Mo<sub>2</sub>Ba<sub>4</sub>S<sub>5</sub>O<sub>3</sub> (space group C2/m)
functional: HSE
remark: doubtful: it includes the strain energy of another functional's geometry
E<sub>form</sub>: -1.83 eV/atom

Mg-Rh compound Mg<sub>2</sub>Rh (space group I4/mmm), (110) face, thickness t = 6.7 Å
functional: v2-sregTM
electronic DOS in a window of about ±0.2 eV centered on the Fermi energy: 0.473 states/eV per atom

LaYAgAl (space group F-43m), (110) surface, 10.4 Å film
functional: HSE
electronic DOS in a window of about ±0.2 eV centered on the Fermi energy: 0.547 states/eV per atom

yttrium hafnium phosphide (Y<sub>2</sub>HfP<sub>3</sub>) (space group P-3m1)
functional: AM05
electronic DOS in a window of about ±0.4 eV centered on the Fermi energy: 0.262 states/eV per atom

AgCu4 (space group I4/mmm), (110) surface, 3.8 Å film
functional: r²SCAN
work function φ: 4.67 eV

Rh-Au-Cu compound RhAuCu<sub>2</sub> (space group P4/mmm), (110) face, thickness t = 3.9 Å
functional: DFT-LDA
remark: doubtful: it includes the strain energy of another functional's geometry
E<sub>surf</sub>: 2.05 J m-2

rubidium chromium chloride (RbCrCl<sub>3</sub>) (space group P-1), neutral Cr vacancy (4-fold site), 30-atom cell, μ<sub>i</sub> = μ<sub>i</sub>(pure element)
functional: WC
remark: not the ground state; doubtful: it includes the strain energy of another functional's geometry
defect formation enthalpy ΔH<sub>f</sub>: -0.62 eV

Zn<sub>3</sub>Hg<sub>4</sub>Se<sub>2</sub>Te<sub>5</sub> (space group Cm), Li-on-Hg substitution (site 3 of 4), 1-in-12 replacement
functional: GGA-PBEsol
substitutional energy: -1.12 eV